Crystal	Symmetry	System	Method	Remark	Result
polar orthorhombic (Pca21) Hf0.5Zr0.5O2 with Mg on 3.12% of the cation sites and Ta on 6.25% of the cation sites	-	stress-free, one quasi-random Zr15Hf14Ta2MgO64 cell, uniform polarization reversal through the tetragonal structure	r2SCAN+rVV10	not checked against measurements	switching barrier 58.4 meV per formula unit; energy of the reversed state relative to the start, with the dopants left in place -1.1 meV per formula unit; spontaneous polarization (half the charge switched along c) 53.7 μC/cm²
Bi at the coincidence interface of Mo(110) with Ru(0001)	-	one solute atom per 1.05 nm², matched at 15:16 surface cells, rotated by 24.7°, Ru strained by 3% and 0.9%	PBEsol	the same calculation in r2SCAN missed its lab check; an idealized interface, with no sites tried inside the Ru	Rice-Wang change in the work of separation per solute atom (negative if embrittling) (solute on the Mo fracture surface) -3.15 eV
Sb on Hf's site in amorphous Hf41Si11N48	-	mean over sites	r2SCAN	not checked against measurements; a learned potential made the glass	substitution energy (against bulk Sb and bulk Hf) 4.01 eV
beta-Ga2O3	C2/m	Ca on Ga's site next to a vacancy of O, on the Ga site with 4 O neighbours at a mean 1.84 Å and the O site with 3 Ga neighbours at a mean 1.91 Å, net spin 1 μB at charge +2 and 0 μB at charge +1, in a metastable form at charge +1	HSE06	such energies were too low in their lab check	vertical emission energy if radiative (electron capture at charge +2) 2.30 eV